First-principles data

PET-OMat-S (machine-learned potential) run on monoclinic Ta2GaInO8 [#8] finished: compression modulus = 161 GPa
GAM run on VSiP [P4/nmm] finished: compression modulus = 200 GPa
PET-OMat-S (machine-learned potential) run on monoclinic Al2NiCu4Ag [#6] finished: compression modulus = 132 GPa
DFT (PBEsol) run on hexagonal PtCoFe [#194] finished: compression modulus = 240 GPa
PET-OMat-S (machine-learned potential) run on tetragonal Bi2Ga5AsSb2 [#119] finished: compression modulus = 41 GPa
DFT (PBEsol) run on Nb3Mn5Co3Zn [P3m1] finished: compression modulus = 245 GPa
PET-OMat-S (machine-learned potential) run on orthorhombic Co3RuSi8 [#65] finished: compression modulus = 167 GPa
SOGGA run on orthorhombic Ba4AsCl5 [#71] finished: compression modulus = 28 GPa
DFT (PBEsol) run on rhombohedral BiCs6SbS6 [#160] finished: compression modulus = 12 GPa
DFT (PBEsol) run on trigonal MnNa2F6 [#162] finished: compression modulus = 45 GPa
r2SCAN meta-GGA run on tetragonal SnPd5Mg [#123] finished: compression modulus = 135 GPa
r2SCAN meta-GGA run on CaIn [Pm-3m] finished: compression modulus = 37 GPa
DFT (PBEsol) run on tetragonal GaZn2AuBa [#107] finished: compression modulus = 63 GPa
PET-OMat-S (machine-learned potential) run on tetragonal Pd9CoFe2 [#123] finished: compression modulus = 144 GPa
r2SCAN meta-GGA run on tetragonal Al4P3Bi [#121] finished: compression modulus = 76 GPa
PET-OMat-S (machine-learned potential) run on MgTiPt6 [P4/mmm] finished: compression modulus = 206 GPa
HSE06 hybrid DFT run on monoclinic PbSn4SiN2 [#10] finished: compression modulus = 66 GPa
PET-MAD-S 1.6 (machine-learned potential) run on tetragonal Sn2ZnBeAs4 [#82] finished: compression modulus = 61 GPa
PET-OMat-S+D3(BJ) (machine-learned potential) run on tetragonal lithium gallium sulfide (LiGaS2) [#122] finished: compression modulus = 49 GPa
DFT (PBEsol) run on rhombohedral ZnPdPt2Mg4 [#166] finished: compression modulus = 104 GPa
PET-OMat-S (machine-learned potential) run on cubic CuNb3 [#223], fixed Nb3Au cell finished: compression modulus = 127 GPa
DFT (PBEsol) run on MnCo2Ni9 [P4/mmm] finished: compression modulus = 221 GPa
SevenNet-l3i5 (machine-learned potential) run on Ba3HfMn2O9 [P3m1] finished: compression modulus = 127 GPa
rVV10 run on Cu3ScAl2Se6 [C2] finished: compression modulus = 29 GPa